First-principles data

* AgF6Fr2Ga (Fm-3m, No. 225), +0.75% isotropic strain within the (111) plane: HSE03 lowest ω_opt(Γ) (< 0 if imaginary) 55.46 cm-1
* AuF6Fe (R-3, No. 148), +0.8% isotropic strain within the (10-10) plane: DFT-PBEsol lowest ω_opt(Γ) (< 0 if imaginary) 66.65 cm-1
* Co2Ta3W (Fmm2, No. 42), +0.75% isotropic strain within the (001) plane: DFT-PBEsol lowest ω_opt(Γ) (< 0 if imaginary) 88.39 cm-1
* BaTl2S2Se2 (Cccm): DFT-PBEsol lowest ω_opt(Γ) (< 0 if imaginary) 25.43 cm-1